Calculated properties

Formula, Space group, Functional, Remark, Formation energy [eV/atom], experiment
La2PtAl6Si4, "R-3m, No. 166", DFT-r2SCAN, -, -0.6, -
Ti6Al2O, P-3m1, SevenNet-l3i5 (machine-learned potential), -, -1.0, -
Ag2HgGeTeS3, "P1, No. 1", DFT-PBEsol, -, -0.2, -
Cs2ThCl6, "Fm-3m, No. 225", DFT-HSE06, -, -2.3, "Cs2ThCl6 (P-3m1): formation enthalpy = -508.7 kcal/mol, or -2.451 eV/atom (298 K, solution calorimetry)"
Ga4Al2PBi2Sb3, P1, DFT-PBEsol, -, -0.1, -
CoAu5In4, "Cm, No. 8", PET-OMat-S (machine-learned potential), -, -0.1, -
SrLa3Ag2Zn2, "Cm, No. 8", DFT-HSE06, -, -0.2, -
Ba4Mg4Pb3Ge, "I4mm, No. 107", DFT-PBEsol, -, -0.5, -
Ta4W3Ir, "Pmmm, No. 47", TM, doubtful: it includes the strain energy of another functional's geometry, -0.2, -
ScRuSi, P-62m, r²SCAN+SOC, doubtful: it includes the strain energy of another functional's geometry, -1.0, -
HfTa2AlC2, "P63/mmc, No. 194", r²SCAN+SOC, -, -0.8, -
HfPdIn, "P-62m, No. 189", PET-OMAD-S (machine-learned potential), -, -0.6, -
CsClF2, "C2/m, No. 12", TPSS, doubtful: it includes the strain energy of another functional's geometry, -1.7, -
Mg3MoN3, "Cmcm, No. 63", PET-OMAD-S (machine-learned potential), -, -0.7, -
Co4InS8, "F-43m, No. 216", DFT-r2SCAN, doubtful: it includes the strain energy of another functional's geometry, -0.5, -
Li2SrAsH, "Cmcm, No. 63", SCAN, doubtful: it includes the strain energy of another functional's geometry, -0.9, -